Crystal  Theory  Remark  log₁₀ of the upper limit on doping in cm⁻³
SnSe, doped with 10^19.7 cm⁻³ Na, grown at 700 °C with anion share 0.9  VASP (PBEsol with hybrid band edges)  in holes, at the solubility limit  20.40
SnS, doped with 10^19.95 cm⁻³ Na, grown at 700 °C with anion share 1  Ours   (r2SCAN)  in holes, at the solubility limit  20.74